First-principles data

| crystal | space group | system | functional | remark | surface energy per unit area [J/m2] |
|---|---|---|---|---|---|
| V3Mn | Fm-3m | (110) surface, 8.2 Å film | PBEsol | - | 3.0 |
| ScAu8Ga2 | C2/m | (001) surface, 19.4 Å film | HSE06 | doubtful: it includes the strain energy of another functional's geometry | 0.8 |
| TaRhGe | #62 | (010)-oriented surface, 7.7 Å thick film | rev-vdW-DF2 | doubtful: it includes the strain energy of another functional's geometry | 2.6 |
| Rb4SSe | P4/mmm | (101) surface, 9.0 Å film | r²SCAN | - | 0.2 |
| Pt₂Ni₃ | #139 | (110)-oriented surface, 5.7 Å thick film | r2SCAN+rVV10 | doubtful: it includes the strain energy of another functional's geometry | 2.5 |
| Sr₃Cu₂Ga₇ | #12 | (100)-oriented surface, 4.6 Å thick film | BEEF-vdW | doubtful: it includes the strain energy of another functional's geometry | 0.6 |
| ScZr₄Cu | #123 | (101)-oriented surface, 12.3 Å thick film | r²SCAN | - | 1.8 |
| PdAsO₄ | #109 | (110)-oriented surface, 9.2 Å thick film | HSE06 | doubtful: it includes the strain energy of another functional's geometry | 0.0 |
| B2CS | I-42d | (110) surface, 8.8 Å film | r²SCAN | - | 1.7 |
| In₃Ga₂P₃Sb₂ | #8 | (010)-oriented surface, 6.3 Å thick film | PET-OMat-S (machine-learned potential) | - | 0.5 |
| Zr₂ZnIn | #47 | (110)-oriented surface, 9.9 Å thick film | r²SCAN | - | 1.5 |
| Mg₂HfZn₃ | #123 | (101)-oriented surface, 12.0 Å thick film | r2SCAN+D3(BJ)-ATM+SOC | doubtful: it includes the strain energy of another functional's geometry | 1.5 |
| V₅Mo₄ | #139 | (110)-oriented surface, 19.3 Å thick film | MACE-MPA-0 (machine-learned potential) | - | 2.8 |
| Zr2IrPtSi2 | Pmn21 | (100) surface, 7.8 Å film | HSE06 | doubtful: it includes the strain energy of another functional's geometry | 2.6 |
| YHfN₂ | #166 | (112̄0)-oriented surface, 8.2 Å thick film | r2SCAN+SOC | - | 2.6 |
| K₃H₂F | #71 | (100)-oriented surface, 9.7 Å thick film | HSE06 | - | 0.3 |